Relaxed structures from a DFT study of the gas-phase oxygen transfer Pt(acac)2 + N2O → PtO(acac)2 + N2; acac: acetylacetonate

They can include metastable forms and fragments. Learned potentials proposed many of the starting structures.

A free molecule (10 C, 14 H, 5 O and 1 Pt atoms, singlet), relaxed in ωB97X-D3(BJ):
30
pbc="F F F"
Pt -0.581 -0.798 -1.28
C 2.637 -0.977 1.607
H 3.689 -0.671 1.545
H 2.58 -2.053 1.832
H 2.145 -0.443 2.434
C 1.881 -0.706 0.329
O 0.65 -1.024 0.378
C 2.563 -0.154 -0.77
H 3.621 0.062 -0.622
C 2.05 0.115 -2.05
C 2.965 0.675 -3.109
H 2.552 1.63 -3.466
H 2.981 -0.015 -3.966
H 3.987 0.83 -2.741
O 0.858 -0.071 -2.464
C -3.729 -1.725 1.427
H -4.468 -2.046 0.678
H -3.282 -2.635 1.857
H -4.228 -1.151 2.218
C -2.647 -0.934 0.736
O -2.064 -1.585 -0.194
C -2.394 0.387 1.143
H -3.017 0.767 1.952
C -1.459 1.287 0.602
C -1.389 2.694 1.144
H -2.085 2.858 1.977
H -1.618 3.399 0.331
H -0.36 2.899 1.476
O -0.631 1.052 -0.335
O -1.209 -1.666 -2.669

A free molecule (10 C, 14 H, 5 O and 1 Pt atoms, triplet), relaxed in ωB97X-D3(BJ):
30
pbc="F F F"
Pt -0.923 -0.123 -1.452
C 3.111 1.168 0.163
H 3.955 0.531 0.459
H 2.745 1.741 1.026
H 3.464 1.889 -0.592
C 1.966 0.375 -0.437
O 0.85 0.945 -0.439
C 2.266 -0.919 -0.961
H 3.298 -1.248 -0.834
C 1.442 -1.808 -1.643
C 2.016 -3.119 -2.124
H 1.893 -3.185 -3.216
H 1.441 -3.945 -1.679
H 3.077 -3.23 -1.867
O 0.196 -1.688 -1.959
C -1.183 -0.974 2.777
H -1.607 -1.988 2.713
H -0.102 -1.082 2.955
H -1.642 -0.435 3.615
C -1.388 -0.274 1.457
O -0.872 -0.869 0.461
C -2.11 0.934 1.417
H -2.486 1.315 2.366
C -2.422 1.68 0.273
C -3.245 2.936 0.404
H -3.543 3.133 1.441
H -4.141 2.845 -0.228
H -2.658 3.784 0.021
O -2.09 1.42 -0.935
O -1.312 0.191 -3.182
